Simulation summary

## NbK2SbO6 [Fm-3m, No. 225]
HSE06 hybrid DFT results
calculated energy band gap: 4.12 eV

## In7Cu3 [Im-3m, No. 229], (111) surface plane
r2SCAN meta-GGA results
workfunction: 4.02 eV

## La2BaSi2S2 [R-3m, No. 166], (0001) surface plane
r2SCAN meta-GGA results
workfunction: 2.37 eV

## SnRhZrLi [F-43m, No. 216]
r²SCAN+rVV10 results
E_form: -0.83 eV per atom

## Ir2Si3S3 [R-3, No. 148], temperature: 900, bands: hse06, carriers: holes, doping: 19
AMSET without the carriers' screening of phonons (r²SCAN's bands fitted to HSE06's, with spin-orbit coupling) results
AMSET hole drift mobility at T = 900 K: 56 cm²/(V s)
AMSET-calculated p-type mobility at 900 K along the axis with the second-highest mobility: 53 cm²/(V s)
Fröhlich scattering fraction for holes in the impurity-free crystal at 900 K: 98 %
Fröhlich scattering rate for holes in the pristine material at 900 K: 76.9 per ps
AMSET-calculated mobility at 900 K for a hole concentration of 10¹⁹ cm⁻³: 47 cm²/(V s)
AMSET electrical conductivity at 900 K for a hole concentration of 10¹⁹ cm⁻³: 76 S/cm

## Li14Mg4Cd2ZnSi7Te28 [Cm]
r²SCAN with the gap of HSE06, with independent particles results
extinction coefficient κ of the film at a wavelength of 248 nm: 1.51
film refractive index at 248 nm: 2.70

## BeHf2B3 [Pmm2, No. 25]
r2SCAN meta-GGA results
calculated energy band gap: 0.00 eV

## FeVO4 [Cmcm]
r²SCAN+U results
calculated minimum direct band gap: 2.42 eV
observed: FeVO4 (P-1): optical gap 2.1 eV

## chalcopyrite AlGaAs2
HSE06 hybrid DFT results
calculated energy band gap: 2.07 eV

## TaSc3S7 [R-3, No. 148]
HSE06 hybrid DFT results
calculated energy band gap: 1.13 eV

## Ga2SbP [I-42d, No. 122], temperature: 300
r²SCAN+rVV10 results
lattice thermal conductivity along [001] at 300 K obtained by solving the BTE with r2SCAN force constants: 25.35 W m⁻¹ K⁻¹

## Bi2HfTiO7 [Imma]
an independent-particle absorption spectrum (r²SCAN, shifted to HSE06's gap) results
calculated blueshift of the optical absorption onset from the electronic band gap: 0.13 eV
birefringence (λ = 589 nm): 0.032
refractive index at a wavelength of 589 nm: 2.55

## Cu2Nb3Hf2 [P4/nmm, No. 129]
r2SCAN meta-GGA results
magnetic moment: 0.00 μB per atom

## Ca3FeN3 [P63/m]
HSE06 hybrid DFT results
calculated minimum direct band gap: 0.46 eV

## gallium(III) nitride [F-43m, No. 216], temperature: 300
Boltzmann equation in PET-MAD, on a structure that the potential relaxed and DFT didn't results
ratio of coherences' conductivity κ_C to total lattice thermal conductivity at 300 K (Boltzmann equation, machine-learned force field): 1.00 %
Γ_4ph/Γ_total of heat-carrying modes (300 K, BTE, ML potential): 6.9 %
phonon mean free path at 50% cumulative lattice thermal conductivity at 300 K (BTE, machine-learning potential): 263.9 nm
aa component of the lattice thermal conductivity tensor at 300 K (phonon Boltzmann equation, ML interatomic potential): 219.95 W m⁻¹ K⁻¹
lattice contribution to the thermal conductivity along b at 300 K (Boltzmann transport, ML interatomic potential): 219.95 W m⁻¹ K⁻¹
lattice thermal conductivity κ_L in the c direction at 300 K from the phonon BTE with a machine learning interatomic potential: 219.95 W m⁻¹ K⁻¹
observed: GaN (P63mc): thermal conductivity 2 W/(cm K) (single crystal, 1e+18 carriers per cm³, in the basal plane, 298 K, n-type, laser flash), thermal conductivity 200 W/(m K) (along c)

## tantalum monosulfide [P-6m2, No. 187]
vdW-DF3-opt2 results
D_calc: 11.56 g cm⁻³
decomposition energy ΔE_d (compound minus competing phases): 181 meV atom⁻¹
density of states at the Fermi energy: 0.62 per eV per atom
observed: TaS (phase not stated): density 9.2 g/cm³

## TaTiB2 [Pmc21, No. 26], (011) surface plane
r2SCAN meta-GGA results
E_surf: 3.45 J/m2

## WBSe3 [P-3m1, No. 164]
r²SCAN+rVV10 results
G: 36 GPa
Young's modulus: 88 GPa

## InNiSc2 [Fm-3m, No. 225], (331) surface plane, spin-restricted
DFT (PBEsol) results
E_surf: 1.17 J/m2

## ZnLa2BaTe4S [I4/mcm, No. 140]
r2SCAN meta-GGA results
volume: 31.7 Å³/atom

## Y2Sc4O9 [P63cm]
r2SCAN meta-GGA results
incompressibility: 164 GPa

## Cu3AgO2 [I4132, No. 214], (211) surface plane
r²SCAN+U results
E_surf: 0.96 J/m2

## Si2B11As [Cm, No. 8]
r²SCAN+rVV10 results
volume: 9.8 Å³/atom

## ZrGeO4 [Cmmm]
r2SCAN meta-GGA results
incompressibility: 229 GPa
observed: ZrGeO4 (I41/a): bulk modulus 238 GPa

## zinc blende magnesium selenide
DFT (PBEsol) results
volume: 26.2 Å³/atom

## SnHgSrBa [P4/nmm, No. 129]
r2SCAN meta-GGA results
calculated energy band gap: 0.31 eV

## Re2WZrN6 [Ama2, No. 40]
Boltzmann equation in r²SCAN results
remark: without scattering by electrons
r2SCAN Boltzmann-transport lattice thermal conductivity anisotropy (highest/lowest direction) at 300 K: 4.08
κ_lat along the lowest-conductivity axis (T = 300 K, BTE, r²SCAN): 19.16 W m⁻¹ K⁻¹
κ_l,avg at T = 300 K (r²SCAN): 57.0 W m⁻¹ K⁻¹

## RuCo3 [P-6m2, No. 187]
r2SCAN meta-GGA results
site magnetic moment (max.): 1.94 Bohr magnetons
μ_0M: 0.00 T
spin polarization ratio at the Fermi energy (absolute value): 0.00 %
ferromagnetic stabilization energy relative to the lowest competing magnetic order: -24 meV per magnetic atom

## 2H-LiNbS2 [P63/mmc]
r²SCAN+rVV10 results
E_form: -1.49 eV per atom

## PdFe2F6 [P42/mnm, No. 136], temperature: 300, grain: 50
Boltzmann equation in r²SCAN+U results
remark: without scattering by spins
directionally averaged κ_L at 300 K (BTE, r2SCAN+U): 5.98 W m⁻¹ K⁻¹
smallest principal value of the lattice thermal conductivity tensor at 300 K from the Boltzmann transport equation with r²SCAN+U: 5.38 W m⁻¹ K⁻¹
lattice thermal conductivity anisotropy κ_max/κ_min at 300 K (r2SCAN+U, BTE): 1.33
average κ_lat (r2SCAN+U, 300 K, grain size 50 nm): 3.9 W m⁻¹ K⁻¹

## BaBe2As2 [P-3m1]
r2SCAN meta-GGA results
calculated energy band gap: 0.37 eV

## ZnBaI4 [P21/c, No. 14], (101) surface plane
r2SCAN meta-GGA results
IP: 6.73 eV